Calculated properties

* gaseous MoBr2(CO)3⁻, doublet, anion of: dibromotricarbonylmolybdenum: ωB97X-D3(BJ) maximum Br–Mo–C valence angle 176 °, minimum C-Mo-C angle 81 °, widest C–Mo–C angle 92 °